Simulation summary

MnFePt2Ni4 in Pmm2, no. 25, biaxially strained by +0.8% in the (001) plane by CHGNet 0.3.0 (machine-learned potential) → V/N 12.5 Å³ per atom
Ti6NbAl5 in Cmmm, +0.8% biaxial strain in the (010) plane by r2SCAN meta-GGA → largest Ti–ligand distance in the first coordination shell 3.368 Å, out-of-plane strain ε⊥ for the (010) orientation -0.512 %
In5P2Sb3 in Immm, +2.25% shear strain between [100] and [001] by GGA-PBEsol → average DOS within approximately ±0.2 eV of the Fermi level 0.512 states/eV per atom, energy relative to the unstrained structure 1.423 meV per atom, σ_shear 0.800 GPa
Ba6Bi3Se2 in I4/mmm, no. 139 by r2SCAN meta-GGA → V/N 46.8 Å³ per atom
anti-Ruddlesden–Popper Ca4As2O, biaxially strained by +0.75% in the (100) plane by r2SCAN meta-GGA → hole effective mass (harmonic mean over directions) 0.406 m₀, energy relative to the unstrained structure 1.062 meV per atom, average in-plane stress (tensile positive) 1.085 GPa
Hf4GaGeB2 in P-6m2 by r2SCAN meta-GGA → formation energy -0.57 eV/atom
Pt4Cu3Sn in I4/mmm, no. 139 by HSE06 hybrid DFT → average DOS within approximately ±0.2 eV of the Fermi level 0.266 states/eV per atom
MgScS2 in R-3m by r2SCAN meta-GGA → V/N 17.7 Å³ per atom
NiTa2Cl12 in P-1, no. 2, -2.4% uniaxial strain parallel to [100] by rVV10 → V/N 23.4 Å³ per atom
Mg2AgGaTe3Se in Cm, no. 8 by SevenNet-0 (machine-learned potential) → min. optical phonon freq. at Γ (imag. as negative) 39.81 1/cm
C28H32CdO9 in C2, no. 5 by r2SCAN+D3(BJ) → conduction-band effective mass 3.22 m₀
TaCoNiGa in P-42m, no. 111 by HSE06 hybrid DFT → magnetic moment per atom 0.44 μB per atom